Simulation summary

[MS0] YNi4Si6 (I-42m): density of states N(E) averaged over approximately EF ± 0.4 eV = 0.367 states/eV per atom
[r²SCAN+rVV10] MnGeSe4 (P2/m), spins alternating (001) planes: density of states N(E) averaged over approximately EF ± 0.4 eV = 0.298 states/eV per atom, highest spin magnetic moment among all atomic sites = 3.146 μB
[HISS] La8Sc2Sb2SeS3 (C2/m): density of states N(E) averaged over approximately EF ± 0.4 eV = 0.533 states/eV per atom
[PBEsol] LaFe2Ga (P63/mmc), spins alternating (11-20) planes: density of states N(E) averaged over approximately EF ± 0.4 eV = 1.194 states/eV per atom, highest spin magnetic moment among all atomic sites = 0.629 μB, E − EFM (reference started ferromagnetic) = 65.88 meV per Fe atom
[r2SCAN] Hf2Zr2TiS10 (R3m): density of states N(E) averaged over approximately EF ± 0.4 eV = 0.261 states/eV per atom
[PBEsol] Fe3MnCo2Ni6 (Pm): density of states N(E) averaged over approximately EF ± 0.4 eV = 1.114 states/eV per atom, spin polarisation in the vicinity of the Fermi level = -29.32 %, highest spin magnetic moment among all atomic sites = 3.087 μB
[r2SCAN] Ti3TaAl2N2 (P-3m1), -1% uniaxial strain along [11-20]: density of states N(E) averaged over approximately EF ± 0.4 eV = 0.364 states/eV per atom, E(ε) − E(0) = 1.343 meV/atom, uniaxial tensile stress (negative in compression) = -3.116 GPa
[BLYP] Ir5Co (Amm2), up-up-down-down spin configuration: density of states N(E) averaged over approximately EF ± 0.4 eV = 1.433 states/eV per atom, highest spin magnetic moment among all atomic sites = 1.566 μB
[r2SCAN] CuZrF6 (copper(II) hexafluorozirconate) (P-31c): density of states N(E) averaged over approximately EF ± 0.4 eV = 0.335 states/eV per atom, spin polarisation in the vicinity of the Fermi level = -100 %, highest spin magnetic moment among all atomic sites = 0.807 μB
[PBEsol] CoIrAg14 (Cmmm): density of states N(E) averaged over approximately EF ± 0.4 eV = 0.518 states/eV per atom, spin polarisation in the vicinity of the Fermi level = -34.58 %, highest spin magnetic moment among all atomic sites = 1.770 μB
[HSE06] Zr2TiPd2Si3 (Cmc21), on the lattice of Zr2TiCo2Si3: density of states N(E) averaged over approximately EF ± 0.4 eV = 0.310 states/eV per atom
[HSE06] W4Cr9 (R-3m), ε_biax = -2.4% in the (0001) plane, all other strains zero: density of states N(E) averaged over approximately EF ± 0.4 eV = 0.672 states/eV per atom, E(ε) − E(0) = 35.24 meV/atom, average in-plane stress (tensile positive) = -19.90 GPa